Simulation summary

* TiN(111) with a complete O monolayer at the would-be N positions and 1/3 ML of H bound to O, surface Ti atom (bonded to 3 O, and to 3 F and Mo of the adsorbate; 1.0 Å above the adsorbate-free surface's top heavy atom) beside intact adsorbed MoF6, adsorption density 1.08 nm⁻²: RPBE ΔSCF on r2SCAN+rVV10 geometries (remark: its lab check passed, but had no case like this; an idealized termination; may be in another magnetic state; its calibration, in a metal, may not carry over; a bond of the surface opens) core-level Ti 2p3/2 binding energy (from the Fermi level, calibrated to one measured line) 455.03 eV